Computed values

r2SCAN+rVV10 predicts that Th3BSe2 (C2/m) has a states at the Fermi level per eV per atom of its element (Th 6d) of 0.44, a states at the Fermi level per eV per atom of its element (Th 5f) of 0.22, a states at the Fermi level per eV per atom of its element (B 2p) of 0.10 and a states at the Fermi level per eV per atom of its element (Se 4p) of 0.045.

r2SCAN predicts that MgZr₂ (R-3m, No. 166) has an absorption of a small sphere in water (400 to 700 nm) of 13 μm²/μm³ and an absorption of a small sphere in water (700 to 1350 nm) of 3.9 μm²/μm³.

r2SCAN predicts that Zr₂PdGa₂ (P4/mbm, No. 127) (remark: metallic, and in good metals electrons carry most of the heat) has a bulk over shear modulus of 2.11, a longitudinal sound speed of 5.30 km/s, a transverse sound speed of 2.86 km/s, a mean sound speed of 3.19 km/s, a Debye temperature of 363 K and a minimum lattice thermal conductivity of 0.89 W/(m K).

r2SCAN gives Fr₂RbScF₆ (Fm-3m, No. 225) an electrons per atom (filled shells, Rb 4p) of 6.0, a band centre from the valence band top (filled shells, Rb 4p) of -6.59 eV, an electrons per atom (filled shells, Sc 3d) of 1.0, a band centre from the valence band top (filled shells, Sc 3d) of -1.32 eV, an electrons per atom (filled shells, F 2p) of 5.7 and a band centre from the valence band top (filled shells, F 2p) of -0.68 eV.